Pt1 S5 Se1 Sn2, neutral sulfur vacancy (site 3 of 5) in a sheet, 27-atom cell
functional: HSE12
remark: doubtful
conduction band minimum below the vacuum level: 4.2 eV